{"formula": "Si2O3", "sg": "#63", "xc": "HSE06@PBE", "calculated direct gap E_g,dir [eV]": 1.164}
{"formula": "KLaZrO4", "sg": "#129", "xc": "PBEsol", "Voigt–Reuss–Hill shear modulus [GPa]": 41.57, "modulus of elasticity (Hill average) [GPa]": 108.2, "elastic modulus C11 [GPa]": 167.8, "elastic modulus C12 [GPa]": 32.43, "elastic modulus C13 [GPa]": 73.46}
{"formula": "Ni2Cu", "sg": "P-3m1", "xc": "PBE", "near-Fermi-level density of states (DOS, window half-width ≈ 0.4 eV) [states/eV per atom]": 1.432, "maximum local spin moment [μ_B]": 0.014}
{"formula": "CoAgCu", "sg": "#44", "case": "at 9 GPa", "xc": "PBEsol", "a-axis lattice constant [angstrom]": 2.589, "lattice constant b [angstrom]": 3.535, "c-axis length [angstrom]": 8.044, "ρ [g/cm^3]": 10.39, "mean nearest-neighbor separation [angstrom]": 2.525, "shortest Cu–X distance (X in the first shell) [angstrom]": 2.492}
{"formula": "PtRuNi2Si4", "sg": "#6", "case": "-0.8% biaxial strain in the (001) plane", "xc": "r2SCAN", "near-Fermi-level density of states (DOS, window half-width ≈ 0.2 eV) [states/eV per atom]": 0.262, "strain energy [meV/atom]": 1.708, "average in-plane normal stress (+ tensile, − compressive) [GPa]": -2.562}
{"formula": "KYSn2O6", "sg": "#121", "xc": "LDA", "remark": "doubtful: it includes the strain energy of another functional's geometry", "formation enthalpy [eV per atom]": -2.3}
{"formula": "IrCu", "sg": "#187", "case": "on the lattice of NiCu", "xc": "PBE", "near-Fermi-level density of states (DOS, window half-width ≈ 0.2 eV) [states/eV per atom]": 0.924, "average v_F [10⁵ m/s]": 3.759, "directionally averaged bare plasma frequency [eV]": 7.012, "Drude plasma frequency for light polarized in the basal plane [eV]": 7.853, "Drude plasma energy ħω_p along the c axis [eV]": 4.916, "orientation-averaged ρλ product [10⁻¹⁶ Ω m²]": 5.891}
{"formula": "ordered Zr0.75Ti0.25O2", "sg": "#121", "xc": "PBEsol", "lowest Γ-point phonon frequency excluding acoustic modes (imaginary reported as negative) [cm⁻¹]": 97.85, "direction-averaged optical dielectric constant": 5.796, "static refractive index n(0) averaged over directions": 2.408, "Δn (n_e − n_o)": -0.147}
{"formula": "TiPdSi2", "sg": "#47", "xc": "PBE", "near-Fermi-level density of states (DOS, window half-width ≈ 0.2 eV) [states/eV per atom]": 0.464, "average v_F [10⁵ m/s]": 4.582}
{"formula": "ordered Hf0.25Zr0.75O2", "sg": "#15", "xc": "SevenNet-0+D3(BJ) (machine-learned potential)", "K_0 [GPa]": 163}
{"formula": "Cd2SSe", "sg": "R3m", "case": "+2% biaxial strain in the (0001) plane", "xc": "PBE+D3(BJ)", "strain energy [meV/atom]": 5.607, "average in-plane normal stress (+ tensile, − compressive) [GPa]": 1.678}
{"formula": "PtCdS2", "sg": "#123", "xc": "MACE-MPA-0 (machine-learned potential)", "Voigt–Reuss–Hill shear modulus [GPa]": 30.26, "modulus of elasticity (Hill average) [GPa]": 83.16, "elastic modulus C11 [GPa]": 147.0, "elastic modulus C12 [GPa]": 106.6, "elastic modulus C13 [GPa]": 69.26, "elastic modulus C33 [GPa]": 208.7}